Simulation summary

rev-vdW-DF2//r2SCAN+rVV10 run on amorphous SiO2 slab with an areal density of 4.1 OH per nm², etch step (*O)SiF3 + HCl(g) + H2O(g) → *OH + H2O(g) + SiClF3(g) (HCl breaking the last Si-O back bond, with H2O as the proton's relay; once the site has reacted with 2 HF), one Si at the site coordinated before the step to F at 1.56, 1.57 and 1.57 Å and O at 1.60 Å, 1.45 nm² simulation cell (remark: r2SCAN+rVV10 missed its lab check on barriers; one patch of a glass that a learned potential made; one site of one small amorphous model; the surface is metastable, as it has a lower form) finished: Ea from the adsorbed state = 0.92 eV, ΔETS (relative to the separated reactants) = 0.00 eV, reverse barrier from the adsorbed products = 0.34 eV, effective activation energy Ea,eff (largest uphill climb from any state to a later one, desorption included) = 1.17 eV